First-principles data

| crystal | symmetry | system | method | remark | result |
|---|---|---|---|---|---|
| bixbyite In$_2$O$_3$ | Ia$\bar{3}$ | Ni$_{\mathrm{i}}$ | HSE06 | this charge state isn't settled | d$_{NN}$(Ni–O) at q = +3 1.89 Å; d$_{NN}$(Ni–O) at q = +2 2.08 Å |
| anatase TiO$_2$ | I4$_1$/amd | Ni$_{\mathrm{Ti}}$ | HSE06 | this charge state isn't settled | d$_{NN}$(Ni–O) at q = +4 1.81 Å; Ni displacement from the ideal lattice site, charge state +4 0.52 Å; d$_{NN}$(Ni–O) at q = +2 1.81 Å; Ni displacement from the ideal lattice site, charge state +2 0.16 Å; d$_{NN}$(Ni–O) at q = -1 1.85 Å; Ni displacement from the ideal lattice site, charge state -1 0.00 Å |
| hexagonal La$_2$O$_3$ | - | Ni$_{\mathrm{La}}$ | HSE06 | - | d$_{NN}$(Ni–O) at q = +3 1.86 Å; Ni displacement from the ideal lattice site, charge state +3 0.91 Å; d$_{NN}$(Ni–O) at q = +2 1.82 Å; Ni displacement from the ideal lattice site, charge state +2 0.56 Å; d$_{NN}$(Ni–O) at q = 0 1.79 Å; Ni displacement from the ideal lattice site, charge state 0 1.06 Å |
| monoclinic HfO$_2$ | P2$_1$/c | Ni$_{\mathrm{Hf}}$ | r²SCAN | - | d$_{NN}$(Ni–O) at q = -3 1.92 Å; Ni displacement from the ideal lattice site, charge state -3 0.85 Å; d$_{NN}$(Ni–O) at q = -4 1.78 Å; Ni displacement from the ideal lattice site, charge state -4 1.38 Å |
| wurtzite BeO | P63mc | Ni on Be's site | HSE06 | - | d$_{NN}$(Ni–O) at q = -2 1.83 Å; Ni displacement from the ideal lattice site, charge state -2 0.44 Å |
| Pb2ZrTiO6 | R3m | Ni on Pb's site, on the 3a site with 9 O neighbours at a mean 2.77 Å | r²SCAN | this charge state isn't settled | d$_{NN}$(Ni–O) at q = +1 1.80 Å; Ni displacement from the ideal lattice site, charge state +1 1.48 Å; d$_{NN}$(Ni–O) at q = 0 1.88 Å; Ni displacement from the ideal lattice site, charge state 0 1.56 Å; d$_{NN}$(Ni–O) at q = -1 2.03 Å; Ni displacement from the ideal lattice site, charge state -1 1.60 Å |
| copper oxide Cu$_2$O | Pn$\bar{3}$m | Ni$_{\mathrm{i}}$ | DD-RSH-CAM | this charge state isn't settled | d$_{NN}$(Ni–O) at q = +2 1.92 Å; d$_{NN}$(Ni–O) at q = +1 1.90 Å |
| trigonal LiNbO$_3$ | - | Ni$_{\mathrm{Li}}$ | r²SCAN | - | d$_{NN}$(Ni–O) at q = +3 1.87 Å; Ni displacement from the ideal lattice site, charge state +3 0.25 Å; d$_{NN}$(Ni–O) at q = +1 2.03 Å; Ni displacement from the ideal lattice site, charge state +1 0.16 Å; d$_{NN}$(Ni–O) at q = -1 1.83 Å; Ni displacement from the ideal lattice site, charge state -1 0.85 Å |
| ZrO2 | Pca21 | Ni on Zr's site | r²SCAN | - | d$_{NN}$(Ni–O) at q = +2 1.82 Å; Ni displacement from the ideal lattice site, charge state +2 0.55 Å; d$_{NN}$(Ni–O) at q = +1 1.88 Å; Ni displacement from the ideal lattice site, charge state +1 0.40 Å; d$_{NN}$(Ni–O) at q = -4 1.85 Å; Ni displacement from the ideal lattice site, charge state -4 1.29 Å |
| cubic SrTiO$_3$ | - | Ni$_{\mathrm{Ti}}$ | DD-RSH-CAM | this charge state isn't settled | d$_{NN}$(Ni–O) at q = -4 2.04 Å; Ni displacement from the ideal lattice site, charge state -4 0.01 Å |